With DFT-LDA, we obtain for NiRuHfSi₂ (I4̄m2, #119) a density of states within about 0.2 eV of the Fermi level of 0.449 states/eV per atom.

Calculations on GaSr₂Si (Amm2, #38) with r2SCAN meta-GGA yield a density of states within about 0.2 eV of the Fermi level of 0.380 states/eV per atom, a mean Fermi velocity of 3.538 10⁵ m/s, a Drude plasma energy (mean over directions) of 2.179 eV and a resistivity times mean free path, ρλ (mean over directions) of 40.96 10⁻¹⁶ Ω m².

With DFT-LDA, we obtain for MgPd2Al (Fm-3m) a density of states within about 0.2 eV of the Fermi level of 0.371 states/eV per atom and a mean Fermi velocity of 9.298 10⁵ m/s.

Calculations on ordered TiCd₀.₇₅Hg₀.₂₅ (I4/mmm, #139) with DFT-LDA yield a density of states within about 0.2 eV of the Fermi level of 1.414 states/eV per atom and a largest spin moment on one atom of 0.000 μB.

Calculations on VWPt2 (Cmmm) with HISS+SOC yield a density of states within about 0.2 eV of the Fermi level of 0.422 states/eV per atom and a mean Fermi velocity of 5.063 10⁵ m/s.

Calculations on NbTaWMo (Pmmm) with DFT-LDA yield a density of states within about 0.2 eV of the Fermi level of 0.642 states/eV per atom and a mean Fermi velocity of 7.272 10⁵ m/s.

With r²SCAN+rVV10, we obtain for Bi₂CoO₆ (P3̄1m, #162) a density of states within about 0.2 eV of the Fermi level of 0.267 states/eV per atom, a spin polarisation near the Fermi level of -93.60 % and a largest spin moment on one atom of 2.702 μB.

Calculations on Rh₂LaGeP (I4mm, #107) with WC yield a density of states within about 0.2 eV of the Fermi level of 0.601 states/eV per atom.

With DFT-LDA, we obtain for In4PN2Sb (P-4m2) a density of states within about 0.2 eV of the Fermi level of 0.246 states/eV per atom.

Calculations on ordered Ta₁.₅Nb₀.₅Rh₂In (Amm2, #38) (+0.8% biaxial strain in the (010) plane) with rev-vdW-DF2 yield a density of states within about 0.2 eV of the Fermi level of 0.746 states/eV per atom.

Calculations on ordered Al₀.₅In₀.₂₅Ga₀.₂₅ (P4/mmm, #123) with DFT-LDA (remark: doubtful) yield a density of states within about 0.2 eV of the Fermi level of 0.400 states/eV per atom and a mean Fermi velocity of 11.80 10⁵ m/s.

Calculations on Ta₄N₃ (I4/mmm, #139) with r2SCAN meta-GGA yield a density of states within about 0.2 eV of the Fermi level of 0.276 states/eV per atom.

With r2SCAN meta-GGA, we obtain for AlHfTi₆ (P6̄m2, #187) (-0.5% biaxial strain in the (0001) plane) a density of states within about 0.2 eV of the Fermi level of 0.810 states/eV per atom, an energy relative to the unstrained cell of 0.578 meV/atom and a mean in-plane stress, positive in tension of -1.149 GPa.

Calculations on GaPtGe (F4̄3m, #216) with HISS yield a density of states within about 0.2 eV of the Fermi level of 0.262 states/eV per atom and a mean Fermi velocity of 11.79 10⁵ m/s.

Calculations on InLaC (P4/nmm, #129) (on the lattice of LaInO) with WC (remark: doubtful) yield a density of states within about 0.2 eV of the Fermi level of 0.827 states/eV per atom.

Calculations on B20 NiSi with vdW-DF2 yield a density of states within about 0.2 eV of the Fermi level of 0.394 states/eV per atom.

Calculations on NiCaGeSi₂ (I4mm, #107) with DFT (PBEsol) yield a density of states within about 0.2 eV of the Fermi level of 0.282 states/eV per atom, a shear modulus (Hill average) of 50.23 GPa, a Young's modulus (Hill average) of 129.0 GPa, an elastic constant C11 of 149.5 GPa, an elastic constant C12 of 67.81 GPa and an elastic constant C13 of 72.40 GPa.

With optB88-vdW, we obtain for LuO₃ (Cmcm, #63) (+2% biaxial strain in the (001) plane) a density of states within about 0.2 eV of the Fermi level of 1.089 states/eV per atom.

With r2SCAN meta-GGA, we obtain for Hf2Zn2Sn (Cmmm) a density of states within about 0.2 eV of the Fermi level of 0.431 states/eV per atom, a Drude plasma energy (mean over directions) of 3.687 eV and a resistivity times mean free path, ρλ (mean over directions) of 18.09 10⁻¹⁶ Ω m².

Calculations on rock-salt ZrC (Fm3̄m, #225) (+3% biaxial strain in the (110) plane, other dimensions held) with MS2 yield a density of states within about 0.2 eV of the Fermi level of 0.145 states/eV per atom, an energy relative to the unstrained cell of 38.57 meV/atom and a mean in-plane stress, positive in tension of 15.11 GPa.

Calculations on ZnAg₂Au (I4/mmm, #139) with optB88-vdW yield a density of states within about 0.2 eV of the Fermi level of 0.281 states/eV per atom and a mean Fermi velocity of 12.71 10⁵ m/s.

With HSE06 hybrid DFT, we obtain for ordered Sn₀.₂₅Ge₀.₆₂₅Si₀.₁₂₅ (R3m, #160) a density of states within about 0.2 eV of the Fermi level of 0.073 states/eV per atom.

Experiment gives FePt3 (Pm-3m) an ordered moment of 3.3 μB (for Fe). Calculations on L12 FePt3 (Pm-3m) with r²SCAN+rVV10 (remark: not the ground state) yield a density of states within about 0.2 eV of the Fermi level of 0.751 states/eV per atom, a mean Fermi velocity of 4.205 10⁵ m/s, a spin polarisation near the Fermi level of -25.63 % and a largest spin moment on one atom of 3.514 μB.

With AM05+U, we obtain for Y₂La₃Mg (P4/mmm, #123) a density of states within about 0.2 eV of the Fermi level of 1.431 states/eV per atom.

With r2SCAN meta-GGA, we obtain for WV₂ (I4/mmm, #139) (on the lattice of Ta2W) a density of states within about 0.2 eV of the Fermi level of 1.481 states/eV per atom and a mean Fermi velocity of 3.007 10⁵ m/s.

With HSE06 hybrid DFT, we obtain for ZnCo₂Ge₂ (P3̄m1, #164) a density of states within about 0.2 eV of the Fermi level of 0.398 states/eV per atom, a shear modulus (Hill average) of 66.62 GPa, a Young's modulus (Hill average) of 175.8 GPa, an elastic constant C11 of 247.2 GPa, an elastic constant C12 of 98.70 GPa and an elastic constant C13 of 107.2 GPa.

With mBEEF, we obtain for HfRu₂Ge₂ (I4/mmm, #139) (on the lattice of Co2HfGe2) a density of states within about 0.2 eV of the Fermi level of 0.657 states/eV per atom.

Calculations on AlNi₂Nb (P4/mmm, #123) with HSE06 hybrid DFT yield a density of states within about 0.2 eV of the Fermi level of 0.489 states/eV per atom, a mean Fermi velocity of 5.451 10⁵ m/s, a shear modulus (Hill average) of 86.71 GPa, a Young's modulus (Hill average) of 226.1 GPa, an elastic constant C11 of 274.6 GPa and an elastic constant C12 of 149.3 GPa.

With DFT-LDA, we obtain for ordered Si₀.₅Ge₀.₅ (R3, #146) a density of states within about 0.2 eV of the Fermi level of 0.163 states/eV per atom.

With DFT (PBEsol), we obtain for Ni₂Sc₂Ge (Immm, #71) (+3% biaxial strain in the (010) plane) a density of states within about 0.2 eV of the Fermi level of 0.745 states/eV per atom, an energy relative to the unstrained cell of 18.50 meV/atom and a mean in-plane stress, positive in tension of 6.227 GPa.

With TM, we obtain for SrPt3Ga2 (P6/mmm) a density of states within about 0.2 eV of the Fermi level of 0.254 states/eV per atom.

Calculations on HgRhNiIn (F-43m) with WC yield a density of states within about 0.2 eV of the Fermi level of 0.636 states/eV per atom and a mean Fermi velocity of 4.511 10⁵ m/s.